crystal  system  method  remark  vertical luminescence energy for conduction-band electron capture, initial defect charge 0 [eV]  vertical photoionization energy for electron emission from charge state -1 [eV]  E_em for hole capture at q = -1 (vertical, if radiative) [eV]  vertical photoionisation energy for hole release from charge state 0 [eV]
corundum (aluminium oxide)  v(O)–v(O) pair, net spin 0 μB at charge 0 and 1 μB at charge -1  DD-r2SCAN  such values missed their lab check  0.75  3.25  6.90  9.40